* hydroxylated (001) surface of monoclinic HfO2 with 7.6 bridging OH groups per nm², band of the Hf-Cl stretch of Cl bonded to Hf (one mode per cell) at the reacting site after the step O-H* + O-HfCl3* → (O)2HfCl2* + HCl (earlier: HfCl4 binds at O-H and loses Cl as HCl; one surface proton had also moved), computational cell 1.1 nm² in area: rev-vdW-DF2 (remark: not checked against measurements; the product may have lower forms; less sure, as it couples to atoms that were held) infrared intensity (per cell, field normal to the surface) 18 km/mol
* α-cristobalite SiO2(101) with 4.9 single silanols per nm², band of the bend of CH bonded to two C (mixed with the motion of the slab's own bonds; the 8th highest in wavenumber of 8 such; one mode per cell) at the reacting site after the step O-H* + SiPh(OMe)3 → O-SiPh(OMe)2* + MeOH, 1.6 nm² cell: rev-vdW-DF2 (remark: not checked against measurements; the product may have lower forms; less sure, as it couples to atoms that were held) infrared intensity (per cell, field normal to the surface) 0.2 km/mol
* InGaZnO4 (amorphous, surface OH: 6.9 nm⁻²), band of the bend of OH bonded to Ga and In (the 3rd highest in wavenumber of 3 such; one mode per cell) at the reacting site after the step O-H* + MoO2Cl2 → O-MoO2Cl* + HCl, computational cell 1.2 nm² in area: r2SCAN+rVV10 (remark: not checked against measurements; one small patch, and a learned potential made the glass; the product may have lower forms) infrared intensity (per cell, field normal to the surface) 4.1 km/mol
* hydroxylated hexagonal La2O3(0001), with 10.0 OH per nm², band of the bend of OH bonded to Hf and two La (the highest in wavenumber of 3 such; one mode per cell) at the reacting site before the step O-H* + O-HfCl3* → (O)2HfCl2* + HCl (earlier: HfCl4 binds at O-H and loses Cl as HCl), 1.2 nm² cell: rev-vdW-DF2 (remark: not checked against measurements; one of several forms of this termination) infrared intensity (per cell, field normal to the surface) 60 km/mol
* CH3-terminated Si(111) (one CH3 per surface Si atom), band of the umbrella of CH3 bonded to Si (9 modes per cell), computational cell 1.2 nm² in area: PBEsol (remark: not checked against measurements) infrared intensity (per cell, field normal to the surface) 51 km/mol
* pristine Ru(0001), band of the umbrella of CH3 bonded to Si (one mode per cell) at the reacting site before the step Cl* + SiMe3* → SiMe3Cl (earlier: SiMe3Cl dissociates at its bond to Cl), computational cell 1.0 nm² in area: r2SCAN+rVV10 (remark: not checked against measurements) infrared intensity (per cell, field normal to the surface) 1.5 km/mol
* (0001) face of beta-Si3N4 carrying 6.0 NH2 sites and 6.0 NH sites per nm², band of the antisymmetric Si-N stretch of N bonded to Hf and two Si (one mode per cell) at the reacting site after the step N-H* + HfBr4 → N-HfBr3* + HBr, computational cell 1.5 nm² in area: PBEsol (remark: not checked against measurements; the product may have lower forms) infrared intensity (per cell, field normal to the surface) 35 km/mol
* hydroxylated α-Al2O3(0001), with 15.3 bridging OH per nm², band of the umbrella of CH3 bonded to N (2 modes per cell) at the reacting site before the step O-H* + O-SiMe2(NMe2)* → (O)2SiMe2* + HNMe2 (earlier: SiMe2(NMe2)2 binds at O-H and loses NMe2 as HNMe2), 1.4 nm² cell: rev-vdW-DF2 (remark: not checked against measurements) infrared intensity (per cell, field normal to the surface) 0.4 km/mol
* pristine Ir(111), band of the C-H stretch of CH bonded to two C and Ir (the higher in wavenumber of 2 such; 4 modes per cell) at the reacting site before the step C5H5* + H* → CpH (earlier: CpH dissociates at a bond to H), computational cell 1.0 nm² in area: PBEsol (remark: not checked against measurements) infrared intensity (per cell, field normal to the surface) 0.4 km/mol
* NH2/H-terminated AlN(10-10) (one NH2 on each surface Al, one H on each surface N), band of the bend of NH bonded to three Al (the 3rd highest in wavenumber of 4 such; one mode per cell) at the reacting site after the step N-H* + HfCl4 → N-HfCl3* + HCl, computational cell 0.9 nm² in area: rev-vdW-DF2 (remark: not checked against measurements; the product may have lower forms) infrared intensity (per cell, field normal to the surface) 8.7 km/mol
* zincblende ZnS(110) surface with one H2S adsorbed per surface Zn atom and 1/3 of the molecules dissociated to SH + H, band of the Hf-Cl stretch of Cl bonded to Hf (mixed with the Zn-S stretch of SH bonded to Hf and Zn; one mode per cell) at the reacting site after the step S-H* + HfCl4 → S-HfCl3* + HCl, computational cell 1.2 nm² in area: PBEsol (remark: not checked against measurements; the product may have lower forms) infrared intensity (per cell, field normal to the surface) 3.5 km/mol
* pristine Mo(110), band of the symmetric Ru-C stretch of CH bonded to two C and Ru (mixed with the symmetric Mo-Ru stretch of Ru bonded to five C and four Mo; one mode per cell) at the reacting site after the step RuCp2 → Ru(C5H5)* + C5H5*, computational cell 1.1 nm² in area: rev-vdW-DF2 (remark: not checked against measurements; the product may have lower forms) infrared intensity (per cell, field normal to the surface) 0.1 km/mol
* pristine Rh(111), band of the W-Cl stretch of Cl bonded to W (one mode per cell) at the reacting site after the step WCl5 → WCl4* + Cl*, computational cell 1.0 nm² in area: rev-vdW-DF2 (remark: not checked against measurements; the product may have lower forms) infrared intensity (per cell, field normal to the surface) 16 km/mol
* bare m-ZrO2(-111), band of the rock of CH3 bonded to N (the highest in wavenumber of 3 such; one mode per cell) at the reacting site after the step SiMe3(NMe2) → SiMe3* + NMe2*, computational cell 1.3 nm² in area: PBEsol (remark: not checked against measurements; the product may have lower forms) infrared intensity (per cell, field normal to the surface) 4.2 km/mol
* Si0.5Ge0.5(100) surface with OH on the dimer Si and H on the dimer Ge, in a zigzag pattern along each row, band of the rock of CH3 bonded to Si (mixed with the antisymmetric Si-C stretch of CH3 bonded to Si; the 2nd highest in wavenumber of 3 such; 2 modes per cell) at the reacting site after the step O-H* + SiMe3(NMe2) → O-SiMe3* + HNMe2, computational cell 1.2 nm² in area: r2SCAN+rVV10 (remark: not checked against measurements; one random arrangement of the alloy; the product may have lower forms) infrared intensity (per cell, field normal to the surface) 10 km/mol